Simulation summary

When the (001) surface of β-SbO$_2$ (C2/c) (6.5 Å thick layer) is calculated with PET-OMat-S (machine-learned potential), the specific surface energy is 0.99 J/m². We ran PBEsol+SOC on the (100) surface of RhFeBaAs$_2$ (I$\bar{4}$m2) (4.0 Å thick layer) (remark: doubtful: it includes the strain energy of another functional's geometry) and found that its specific surface energy is 1.10 J/m². We ran PET-OMAD-S (machine-learned potential) on the (010) surface of Ga$_3$NP$_2$ (Imm2) (21.9 Å thick layer) and found that its specific surface energy is 0.87 J/m². We ran DFT-PBEsol on the (110) surface of PtRh$_3$ (P4/mmm) (3.8 Å thick layer) and found that its specific surface energy is 2.63 J/m².